DFT results

Compound & Symmetry & System & Method & Remark & Surface energy [J/m²] \\
\hline
(100) Ti2VSi2 surface & P4/mbm & film thickness 6.4 Å & DFT-PBEsol & - & 2.85 \\
(100) CaFeO2Cl surface & C2/m & film thickness 14.1 Å & DFT-HSE06 & not the ground state; doubtful: it includes the strain energy of another functional's geometry & 0.81 \\
(100) MoCr3Rh4 surface & I4/mmm & film thickness 3.7 Å & DFT-PBEsol & not the ground state & 3.05 \\
(10-10) ZrTaAlC surface & P6_3mc & film thickness 13.7 Å & DFT-HSE06 & doubtful: it includes the strain energy of another functional's geometry & 2.89 \\